Compound & Symmetry & Case & Functional & N(E) within ~0.2 eV of E$_{F}$ [states/eV per atom] \\
\hline
AuIn$_{3}$ & Immm, orthorhombic & lattice fixed to that of CuIn$_{3}$ & DFT (PBEsol) & 0.358 \\